CoO3Rh in R3c, #161 / DFT (r2SCAN) / ρ 7.33 g/cm³ / decomposition energy (negative if stable) 47 meV per atom / cohesive energy per atom 4.79 eV/atom
ordered Mg0.5Cd0.5Se in I-42d, #122 / r2SCAN+rVV10 / ρ 4.51 g/cm³ / cohesive energy per atom 3.22 eV/atom
FeRh2Sn2Ti2 in R3m, #160 / DFT (r2SCAN) / ρ 8.42 g/cm³ / decomposition energy (negative if stable) 14 meV per atom / cohesive energy per atom 5.08 eV/atom / electronic DOS g(E_F) 0.41 per eV per atom
Co2Sc2Se5 in Cmc2_1, #36 / r2SCAN+rVV10 / ρ 4.92 g/cm³ / decomposition energy (negative if stable) 70 meV per atom / cohesive energy per atom 4.71 eV/atom
NV3Zn in Cmcm, #63 / DFT (r2SCAN) / ρ 6.56 g/cm³ / decomposition energy (negative if stable) 73 meV per atom / cohesive energy per atom 4.70 eV/atom / electronic DOS g(E_F) 0.40 per eV per atom
BiNbO5 in P31 / r2SCAN+rVV10 / ρ 6.10 g/cm³ / decomposition energy (negative if stable) 134 meV per atom / cohesive energy per atom 5.26 eV/atom
Cu2MnO6Ti in P2/m, #10 / r2SCAN+U / ρ 5.30 g/cm³ / decomposition energy (negative if stable) 33 meV per atom / electronic DOS g(E_F) 0.05 per eV per atom
Ga3Ni6Ta2V in P6_3/mmc, #194 / DFT (r2SCAN) / ρ 10.36 g/cm³ / decomposition energy (negative if stable) 21 meV per atom / cohesive energy per atom 5.11 eV/atom / electronic DOS g(E_F) 0.58 per eV per atom
AgHfSn2 in C2, #5 / DFT (r2SCAN) / ρ 10.23 g/cm³ / decomposition energy (negative if stable) 42 meV per atom / cohesive energy per atom 4.09 eV/atom / electronic DOS g(E_F) 0.39 per eV per atom
GaNi2Ta3 in Fd-3m, #227 / DFT (r2SCAN) / ρ 13.71 g/cm³ / decomposition energy (negative if stable) 80 meV per atom / cohesive energy per atom 6.25 eV/atom / electronic DOS g(E_F) 0.82 per eV per atom
GaSiW in Pbcm, #57 / DFT (r2SCAN) / ρ 9.88 g/cm³ / decomposition energy (negative if stable) 67 meV per atom / cohesive energy per atom 5.29 eV/atom / electronic DOS g(E_F) 0.22 per eV per atom
TlBiTe2 (thallium bismuth telluride) in R-3m, #166 / r2SCAN+rVV10 / ρ 8.00 g/cm³ / decomposition energy (negative if stable) -34 meV per atom / cohesive energy per atom 2.82 eV/atom; vs experiment: density = 8.06 g/cm³ (rhombohedral, experimental density)
MnNb11O12 in I4/mmm, #139 / DFT (r2SCAN) / ρ 7.07 g/cm³ / decomposition energy (negative if stable) 30 meV per atom / cohesive energy per atom 6.68 eV/atom / electronic DOS g(E_F) 0.28 per eV per atom
ScRuSn2 in Pnma / DFT (r2SCAN) / ρ 7.79 g/cm³ / decomposition energy (negative if stable) 107 meV per atom / cohesive energy per atom 4.60 eV/atom / electronic DOS g(E_F) 0.44 per eV per atom
Ge5C2F2 in P-3m1 / r2SCAN+rVV10 / ρ 5.21 g/cm³ / decomposition energy (negative if stable) 482 meV per atom / cohesive energy per atom 4.43 eV/atom / electronic DOS g(E_F) 0.15 per eV per atom
Nb2Ni3P4 in Pnma / DFT (r2SCAN) / ρ 6.68 g/cm³ / decomposition energy (negative if stable) -16 meV per atom / cohesive energy per atom 5.29 eV/atom / electronic DOS g(E_F) 0.40 per eV per atom
NiO5PSb in P2_1/c, #14 / r2SCAN+U+rVV10 / ρ 5.00 g/cm³ / decomposition energy (negative if stable) 7 meV per atom
Bi2MoO5 in Cmmm, #65 / r2SCAN+rVV10 / ρ 7.45 g/cm³ / decomposition energy (negative if stable) 229 meV per atom / cohesive energy per atom 4.66 eV/atom / electronic DOS g(E_F) 0.16 per eV per atom
Ba2La4Nb2O13 in P-1, #2 / DFT (r2SCAN) / ρ 6.25 g/cm³ / cohesive energy per atom 6.73 eV/atom
DyVO4 in P21/c / DFT (r2SCAN) / ρ 6.22 g/cm³ / decomposition energy (negative if stable) 79 meV per atom
AgF8Sb in P-1, #2 / optB86b-vdW / ρ 4.46 g/cm³ / decomposition energy (negative if stable) 18 meV per atom
Ba2P in I4/mmm, #139 / r2SCAN+rVV10 / ρ 4.48 g/cm³ / cohesive energy per atom 3.70 eV/atom / electronic DOS g(E_F) 0.395 per eV per atom
HfZrSnO6 in P21/c / r2SCAN+rVV10 / ρ 7.65 g/cm³ / decomposition energy (negative if stable) 35 meV per atom / cohesive energy per atom 6.86 eV/atom
N3Zn5 in P-3m1, #164 / DFT (r2SCAN) / ρ 5.83 g/cm³ / decomposition energy (negative if stable) 34 meV per atom / cohesive energy per atom 2.71 eV/atom / electronic DOS g(E_F) 0.15 per eV per atom